KB3S5 (space group P1), -1.2% uniaxial strain along [010] by DD-PBE0 -> calculated band-gap energy 4.35 eV
intermetallic SrTiPd2Al (space group I-4m2), on the lattice of SrScPd2Al by r2SCAN meta-GGA -> mean density of states in a window of roughly ±0.2 eV centred on E_F 1.170 states/eV per atom, direction-averaged Drude plasma frequency 2.847 eV, in-plane Drude plasma frequency 3.260 eV, c-axis unscreened plasma energy 1.747 eV, mean ρ_0 × λ over crystal directions 16.05 10⁻¹⁶ Ω m², resistivity–mean free path product in the basal plane 12.63 10⁻¹⁶ Ω m²